LiPt7 (Fm-3m, #225) | r²SCAN with spin–orbit coupling (remark: not checked against measurements) | total EPC strength λ 0.470 | transport EPC constant λtr 0.474 | ωln (log-averaged phonon frequency) 12.1 meV
hydrogenated amorphous silicon nitride (SiN:H) with 20% H (modelled as Si44N62H26), reaction Si-H + H2O → Si-OH + H2 of one molecule with one Si-H bond, at one 1.48 Å bond picked for a low product, with the attacked Si bonded to 1 H and 3 N, and the leaving H to 1 Si | r²SCAN+rVV10 (remark: this method missed its lab check on reaction energies; the glass is a bond-switching model) | ΔG of reaction with the byproduct outgassed at 25 °C, 1 bar per gas -1.45 eV | ΔG of reaction with the byproduct outgassed at 400 °C, 1 bar per gas -1.31 eV | ΔG of reaction with the byproduct outgassed at 900 °C, 1 bar per gas -1.15 eV
the aqueous cleavage of the Si-N bond of SiF2-NH in the ring SiF2NH(SiH2NH)2 (a cluster model of silicon nitride) by HF with H3O⁺, 3 further explicit waters, etchant at 1 mol/L, its parts already together, associative path | PBE0-D3(BJ)/SMD//B3LYP-D4 (remark: this method missed its lab check; the change with temperature is unreliable; rough, as its top isn't a saddle; ωB97M-V's Si-N barriers are far below those from measured etch rates) | base-10 logarithm of the per-bond Eyring rate in s⁻¹ at 80 °C and a pre-associated etchant concentration of 1 mol L⁻¹ 6.7
unsupported 5-cation-layer (111) slab cleaved from ferroelectric o-HfO2 (Pca21), c as polar axis, both surfaces N-substituted, each with 1 × 2 N replacing 1 × 3 O per 45 Å² | r²SCAN+rVV10 (remark: not checked against measurements) | mean bond length of nitrogen with 4 cation neighbours on the positively polarised face 2.10 Å | average q_Bader of N bound to 4 cations (P+ face) -1.69 e | mean bond length of oxygen with 2 cation neighbours on the positively polarised face 2.00 Å | average q_Bader of O bound to 2 cations (P+ face) -1.25 e | mean bond length of oxygen with 3 cation neighbours on the positively polarised face 2.15 Å | average q_Bader of O bound to 3 cations (P+ face) -1.34 e